| Compound | Space group | System | Method | Density of states N(E) averaged over approximately E_F ± 0.4 eV [states/eV per atom] |
|---|---|---|---|---|
| LiCa2Tl | Fm-3m | Mg substitutional on Tl (Mg_Tl), substituted fraction x = 1/8 | DFT (PBE) | 0.575 |